compound  space group  case  theory  remark  result
α-cristobalite SiO2(101) surface with 4.9 single silanol groups per nm²  -  N atom (in C4H13N2OZr; bonded to 2 C and Zr; accepting an H bond from O; one of 2 alike) of the adsorbed product of the step O-Zr(NMe2)3* + H2O → O-Zr(NMe2)2(OH)* + HNMe2 (earlier: Zr(NMe2)4 binds at O-H and loses NMe2 as HNMe2), adsorbate coverage of 0.61 per nm²  HSE06 ΔSCF on r2SCAN+rVV10 geometries  its lab check passed, but had no case like this; the product may have lower forms  binding energy E_b of the nitrogen 1s level with respect to the vacuum level of the surface without adsorbates (calibrated to one measured line) 403.48 eV
anatase TiO2 with 3 Sn for Ti in 8 formula units  -  one quasi-random cell, stress-free, space group P2  HSE06 on r2SCAN+rVV10 geometries  not checked against measurements  calculated E_g 3.98 eV
aqueous conversion of [TiO(C2H3O2)2(H2O)2] (distorted pentagonal bipyramidal, singlet, ligand bound by 4 carboxyl O) to [Ti(C2H3O2)(C2H4O2)(OH)3] (octahedral, singlet, ligand bound by 3 carboxyl O, protonated at carboxyl O)  -  balanced by liquid water; ligand, in any protonation state: acetate  ωB97M-V/SMD//B3LYP-D4 with no outer waters  not checked against measurements  standard ΔG at 25 °C 10.2 kJ mol⁻¹
polar orthorhombic HfO2  #29  N-Ti pair (N_O–Ti_Hf), minimum-energy configuration at every charge state  HSE  not checked against measurements  defect level E(+3/+1) − E_v, hydrostatic strain with ΔV/V₀ = -1.5% 1.945 eV; defect level E(+3/+1) − E_v, hydrostatic strain with ΔV/V₀ = +1.5% 1.996 eV; CTL (+3/+1) referenced to the valence band edge, -2% in-plane biaxial strain on (001) 1.873 eV; CTL (+3/+1) referenced to the valence band edge, +2% in-plane biaxial strain on (001) 2.048 eV; (+3/+1) charge transition level above the VBM at -1% strain under uniaxial stress along [100] 1.934 eV; (+3/+1) charge transition level above the VBM at +1% strain under uniaxial stress along [100] 2.002 eV
pristine Ru(0001) after an uptake of 1.3 H atoms nm⁻²  -  recoil ejection of H from the surface, outward normal impulse on an outermost hydrogen atom bound to the surface via 3 ruthenium neighbors, 0.76 nm² simulation cell at 0 K  RPBE on r2SCAN geometries  the same calculation in r2SCAN missed its lab check on differences between elements' cohesive energies  vertical dissociation energy for removing a neutral hydrogen atom at fixed geometry 2.72 eV
β-Si3N4  -  C-H pair (C_Si–H_i), net spin moment: 1 μB for charge -2, 0 μB for charge -3, metastable defect configuration for charge -2  r²SCAN  one charge is never the lowest (negative U); this method missed its lab check  ε(2-/3-) − E_v 3.25 eV; E_c − ε(2-/3-) 1.74 eV
hydroxylated bixbyite In2O3(111), with 3.4 bridging OH per nm²  -  reaction O-H* + Si2Cl6 → O-Si(SiCl3)Cl2* + HCl (first ligand exchange; SiCl3 = trichlorosilyl), 1.78 nm² cell  r2SCAN+rVV10  other bonds change too  d(Si-O) of the new bond, product 1.57 angstrom
In-Zn-O in the amorphous phase (In:Zn at. ratio 5:1)  -  O atom (bonded to 4 In; 3.97 Å from the defect) (the higher in shift of 2 such) at an O vacancy (charge +2; the missing O was bonded to 4 In; nearest metals In at 2.1 Å, In at 2.2 Å, In at 2.3 Å, In at 2.3 Å and In at 3.4 Å)  r²SCAN  not checked against measurements; a learned potential made the glass; includes a lasting rearrangement of the glass; without the cell's charged background, about 0.2 eV higher per unit of positive charge; with the core hole its sign may differ  O 1s XPS binding energy shift (initial-state approximation) referenced to the mean of all O sites in the defect-free film 0.41 eV; initial-state O 1s core-level binding energy shift relative to the same atom in the defect-free structure -0.10 eV